DFT results

[GAM] zinc-blende beryllium telluride: calculated E_g^dir = 3.237 eV; vs experiment: smallest direct gap = 4.1 eV (zinc blende, 300 K, optical reflection)
[rev-vdW-DF2] RuO4 (ruthenium(VIII) oxide) in I-42m, #121: cell volume per atom = 16 Å^3/atom
[r2SCAN meta-GGA] ordered Hf0.5Ti0.5Tl2Al3 in Fmm2, #42: a-axis length = 8.461 Å, b-axis length = 8.463 Å, c-axis lattice parameter = 13.86 Å, crystallographic density D_x = 8.069 g/cm^3, average nearest-neighbor distance = 2.775 Å
[BEEF-vdW] LaAu2 in Cmmm, #65: formation energy from the elements = -0.8 eV/atom
[EAM (force field)] FeNiPt2 in P-1, #2: incompressibility = 211 GPa
[PET-OMat-S+D3(BJ) (machine-learned potential)] CCl2Se4 in Pna2_1, #33: formation energy from the elements = 0.0 eV/atom
[BLYP] Al2GeO2 in I4/mmm, #139, lattice fixed to that of Sc2GeO2: density of electronic states g(E) within roughly 0.2 eV on either side of the Fermi level = 0.320 states/eV per atom
[r2SCAN meta-GGA] Pb3Te2Br2 in C2/m, #12, (001) biaxial strain, ε = +1.5% (remark: doubtful: two programs disagree under PBEsol): c-axis lattice parameter = 7.935 Å, strain component in the direction normal to (001) = -0.466 %